| formula | space group | functional | magnetic moment [μB per atom] |
|---|---|---|---|
| lithium tetrachloroiodate (LiICl4) | P-1, #2 | r²SCAN+D4 | 0.00 |